Computed values

compound; space group; functional; result
cubic pyrochlore calcium pyrotantalate; -; r²SCAN; "mean linear thermal expansion at 300 K in the full quasi-harmonic approximation by r2SCAN 7.3 10⁻⁶/K; share of the positive part of the expansion at 300 K that modes with a negative Grüneisen parameter cancel, by r2SCAN 1 %"
tetragonal Ti4W8Au3; No. 139; r²SCAN; "mean linear thermal expansion at 300 K in the full quasi-harmonic approximation by r2SCAN 7.1 10⁻⁶/K; share of the positive part of the expansion at 300 K that modes with a negative Grüneisen parameter cancel, by r2SCAN 1 %"
hexagonal Li2BeMo2Si3N8; No. 194; r2SCAN+rVV10; "mean linear thermal expansion at 300 K in the full quasi-harmonic approximation by r2SCAN 6.4 10⁻⁶/K; share of the positive part of the expansion at 300 K that modes with a negative Grüneisen parameter cancel, by r2SCAN 0.00 %"
hexagonal Al3TaN4; No. 194; r²SCAN; "mean linear thermal expansion at 300 K in the full quasi-harmonic approximation by r2SCAN 6.5 10⁻⁶/K; share of the positive part of the expansion at 300 K that modes with a negative Grüneisen parameter cancel, by r2SCAN 0.00 %; lowest thermal expansion in any direction at 300 K by r2SCAN 6.1 10⁻⁶/K; highest thermal expansion in any direction at 300 K by r2SCAN 7.0 10⁻⁶/K"
TaNb2AuC2S; R3m; r²SCAN; "mean linear thermal expansion at 300 K in the full quasi-harmonic approximation by r2SCAN 8.2 10⁻⁶/K; share of the positive part of the expansion at 300 K that modes with a negative Grüneisen parameter cancel, by r2SCAN 0.00 %; lowest thermal expansion in any direction at 300 K by r2SCAN 5.9 10⁻⁶/K; highest thermal expansion in any direction at 300 K by r2SCAN 8.7 10⁻⁶/K"
Ti2GeSi3; Pmma; r²SCAN; "mean linear thermal expansion at 300 K in the full quasi-harmonic approximation by r2SCAN 10.4 10⁻⁶/K; share of the positive part of the expansion at 300 K that modes with a negative Grüneisen parameter cancel, by r2SCAN 0.00 %"
YCo2Si2; I4/mmm; r²SCAN; "mean linear thermal expansion at 300 K in the full quasi-harmonic approximation by r2SCAN 8.7 10⁻⁶/K; share of the positive part of the expansion at 300 K that modes with a negative Grüneisen parameter cancel, by r2SCAN 0.00 %; lowest thermal expansion in any direction at 300 K by r2SCAN 4.9 10⁻⁶/K; highest thermal expansion in any direction at 300 K by r2SCAN 10.1 10⁻⁶/K"
hexagonal Nb3SeS3; No. 176; r2SCAN+rVV10; "mean linear thermal expansion at 300 K in the full quasi-harmonic approximation by r2SCAN 8.5 10⁻⁶/K; share of the positive part of the expansion at 300 K that modes with a negative Grüneisen parameter cancel, by r2SCAN 0.00 %"
rhombohedral Pb3CdRu4O14; No. 166; r²SCAN; "mean linear thermal expansion at 300 K in the full quasi-harmonic approximation by r2SCAN 9.7 10⁻⁶/K; share of the positive part of the expansion at 300 K that modes with a negative Grüneisen parameter cancel, by r2SCAN 0.00 %"
rhombohedral Ti3Au2C2; No. 166; r²SCAN; "mean linear thermal expansion at 300 K in the full quasi-harmonic approximation by r2SCAN 10.9 10⁻⁶/K; share of the positive part of the expansion at 300 K that modes with a negative Grüneisen parameter cancel, by r2SCAN 0.00 %; lowest thermal expansion in any direction at 300 K by r2SCAN 8.8 10⁻⁶/K; highest thermal expansion in any direction at 300 K by r2SCAN 12.4 10⁻⁶/K"